First-principles data

| formula | system | functional | remark | log10 of the relative uptake rate on Mo(110) versus SiO$_{2}$ at 250 °C |
|---|---|---|---|---|
| pair of bare Mo(110) and, as its reference, amorphous SiO$_{2}$ with 4.1 OH/nm² | initial uptake of MoCl5 after the inhibitor trimethoxy(phenyl)silane (100 Pa; a layer with a one-molecule gap in each cell wherever it stays), at 10 Pa precursor | transition-state theory on optB88-vdW//r²SCAN+rVV10 (no better than guessing on published processes) | r2SCAN+rVV10 missed its lab check on sticking probabilities; first steps on ideal surfaces, not a film's selectivity; one patch of a glass that a learned potential made; the slab has a lower form; this approach missed its lab check on selectivity; uptake on Mo(110) may be too high; uptake on SiO2 may be too low | 3.1 |